Computed values

Crystal	Space group	System	Theory	Remark	Result
hydroxylated m-ZrO2(-111) surface (4.5 bridging OH/nm²)	-	tricarbonyl(trimethylenemethane)ruthenium adsorbed on a full inhibitor layer of (dimethylamino)trimethylsilane (bound by SiMe3(NMe2) + H* → SiC3H9* + C2H7N; 3.0 per nm²), 1.33 nm² supercell, gas pressure 10 Pa	transition-state theory on HSE06-D3(BJ)//r2SCAN+rVV10	not checked against measurements; with estimated vibrations	log10 of the equilibrium site occupancy (fraction of sites) by the intact molecule at 250 °C, neglecting reactions -9.6
Zr vacancy in amorphous Zr61Ni39	-	average over sites	PBEsol on r2SCAN geometries	not checked against measurements; a learned potential made the glass; only 2 sites gave a value; sites were chosen for an easy hop of the host's atom	barrier for a nearby zirconium atom to jump into the vacant site 0.40 eV
damiaoite (In2Pt)	-	-	TASK	not checked against measurements	specific Sharvin conductance, (001) plane 0.795 ×10¹⁵ S/m²; specific Sharvin conductance, (110) plane 0.761 ×10¹⁵ S/m²; specific Sharvin conductance, (111) plane 0.798 ×10¹⁵ S/m²; ⟨G/A⟩ in the ballistic limit, averaged over all plane normals 0.784 ×10¹⁵ S/m²
gas-phase dissociative ionization e⁻ + InH2(SMe) → InH2 + SMe⁺ + 2 e⁻	-	-	r2SCAN-D4//ωB97X-D3(BJ)	not checked against measurements	thermochemical reaction threshold ΔE(0 K) 12.07 eV
amorphous Ga-Zn oxide (Ga:Zn = 5:1)	-	O atom (bonded to 2 Ga and 1 Zn at 1.82 to 2.05 Å) (the lower in coupling of 2 such), defect-free, quenched sample 2	r²SCAN	such values missed their lab check; a learned potential made the glass	¹⁷O quadrupolar coupling constant C_Q 5.52 MHz; η (EFG) 0.49
formation of Ir(PF3)4* and H2* from IrH(PF3)4* and H* on the Si-terminated (011) facet of IrSi (unit cell with b < a < c)	-	-	harmonic transition-state theory on r2SCAN+rVV10//rev-vdW-DF2	the same calculation in rev-vdW-DF2 missed its lab check on barriers	log10 of the forward rate coefficient in s⁻¹ per surface site at 200 °C, for unit coverages of the reactants 2.6; log10 of the forward rate coefficient in s⁻¹ per surface site at 300 °C, for unit coverages of the reactants 4.5; log10 of the forward rate coefficient in s⁻¹ per surface site at 400 °C, for unit coverages of the reactants 5.7; log10 of the reverse rate coefficient in s⁻¹ per surface site at 300 °C, for unit coverages of the reacting species 3.9
amorphous indium gallium oxide (In:Ga = 1:2 in atomic ratio) with interstitial hydrogen	-	charge -1, H coordinated by Ga at 1.71 Å and In at 1.88 Å, nearest-neighbour O of H at 2.49 Å	r²SCAN	a learned potential made the glass; this method's wavenumbers just missed their lab check	highest hydrogen mode frequency, harmonic 1606 cm^-1; Bader atomic charge of H -0.44 e
C2H5C5H4 overlayer on Al–Co-terminated CoAl(110)	-	in-plane cell area 1.6 nm²	rev-vdW-DF2	lies above a mixture of thinner and denser layers in rev-vdW-DF2	work function Φ at 3.1 nm⁻² 3.73 eV; average QTAIM (Bader) charge per adsorbate at 3.1 nm⁻² -0.95 e
3C-SiC	-	C-site S, charge state +2, free-carrier scattering neglected, defect concentration 1 × 10²⁰ cm⁻³	HSE06 (partly with r2SCAN force constants) + T-matrix and Boltzmann transport	the same calculation in r2SCAN missed its lab check on dopants that give free carriers; may not be converged in the phonon mesh	lattice thermal conductivity κL at 300 K in the mass-only approximation for defect scattering 414 W/m·K
AlCl3/AlN(0001) with NH2 and NH3 on the top-layer Al atoms in a 3:1 ratio	-	non-dissociative adsorption, θ = 1.00 nm⁻²	r2SCAN+rVV10	the slab has an unscreened polarization field	E_def(surface) 2.67 eV; E_def(adsorbate) 3.32 eV; adsorbate-surface interaction energy relative to the deformed fragments -8.51 eV; nonlocal dispersion contribution to the adsorption energy -0.42 eV; adsorption ΔZPE 0.03 eV; highest-frequency harmonic mode of the adsorbate 392 cm^-1
LuNiP	P63/mmc	r2SCAN structure	r²SCAN	-	specific Sharvin conductance, (0001) plane 0.430 ×10¹⁵ S/m²; specific Sharvin conductance, (10-10) plane 0.453 ×10¹⁵ S/m²; specific Sharvin conductance, (11-20) plane 0.449 ×10¹⁵ S/m²; specific Sharvin conductance, (10-11) plane 0.453 ×10¹⁵ S/m²
Ti-substituted Pca2₁ HfO2, 6.25% of cation sites	-	biaxially strained (0%) (111) film, single Hf30Ti2O64 SQS, coherent polarization reversal through the tetragonal structure	r2SCAN+rVV10	the tetragonal structure is distorted	mean anion displacement relative to the cations 0.568 Å; average dynamical charge per anion along the switching path -1.95 e
a-InGaZnO4 obtained at a quenching rate of 270 K ps⁻¹	-	O atom (bonded to 3 In; to 3 In and 1 Zn without the defect; 1.86 Å from the defect) at an O vacancy holding two H (charge +2; as one H on metal and a hydroxyl; the missing O was bonded to 1 In, 1 Ga and 2 Zn; nearest metals Ga at 1.8 Å, Zn at 2.1 Å, In at 2.3 Å, Zn at 2.5 Å and Zn at 3.3 Å)	HSE06 on r2SCAN geometries	such values missed their lab check; a learned potential made the glass	¹⁷O quadrupolar coupling constant C_Q 4.15 MHz
bare Mo(110)	-	reaction Mo(NMe2)4 → C8H23MoN4* + H* (by C-H scission; Mo(NMe2)4 = tetrakis(dimethylamido)molybdenum) at a full inhibitor layer of acetic acid (bound by AcOH → C2H3O* + O* + ½ H2; 3.9 per nm²), 1.54 nm² cell, gas at 10 Pa	transition-state theory on optB88-vdW//r2SCAN+rVV10	not checked against measurements; a product has no bond to the surface, and might desorb; an unconfirmed saddle; assumes that the H is carried off; the adsorbed precursor is ionized, so this holds only at about one per cell; with estimated vibrations	base-10 logarithm of the per-site net rate in s⁻¹ at 150 °C, assuming no competing reactions -4.1; base-10 logarithm of the per-site net rate in s⁻¹ at 250 °C, assuming no competing reactions -3.8; base-10 logarithm of the per-site net rate in s⁻¹ at 350 °C, assuming no competing reactions -4.0
wurtzite GaN co-doped with Mg (16.7% of cation sites) and Ti (16.7% of cation sites)	-	cell relaxed to zero stress, single Ga32Mg8Ti8N48 SQS, all units switched together via the layered hexagonal phase	HSE06 on r2SCAN+rVV10 geometries	not checked against measurements	barrier height for polarization switching 259.6 meV per formula unit
a-Si3N4 with 4.3 NH2/nm² and 4.3 NH/nm²	-	trichloro(cyclopentadienyl)hafnium adsorbed on a full inhibitor layer of acetic acid (bound by AcOH + NH2* → C2H3O2* + NH3; 4.3 per nm²), A = 1.16 nm² per cell	transition-state theory on HSE06-D3(BJ)//r2SCAN+rVV10	not checked against measurements; one patch of a glass that a learned potential made; the slab has a lower form; with estimated vibrations	activation energy for molecular desorption from the Arrhenius equation at 250 °C 1.01 eV; log10 of the molecular desorption rate constant in s⁻¹ at 150 °C 8.7; log10 of the molecular desorption rate constant in s⁻¹ at 250 °C 11.0; log10 of the molecular desorption rate constant in s⁻¹ at 350 °C 12.5